Calculated properties

crystal & case & method & remark & result \\
\hline
chlorine-passivated germanium (110) surface & neutral N atom on Ge's site, surface supercell of 1.36 nm² & HSE06-D3(BJ)//r²SCAN+rVV10 & r2SCAN+rVV10 missed its lab check; includes the strain of a crowded layer; its electronic state is in doubt & E(layer 2) − E(layer 6) -0.84 eV \\
clean GaN(0001)-(2×2) with Ga adatoms & neutral S atom on N's site, surface supercell of 1.05 nm² & RPBE//r²SCAN+rVV10 & r2SCAN+rVV10 missed its lab check; may include the trapping of the dopant's carrier; the polar slab has an unscreened field & E(layer 2) − E(layer 6) -1.23 eV; energy change on moving the atom from the sixth to the fourth layer -0.39 eV \\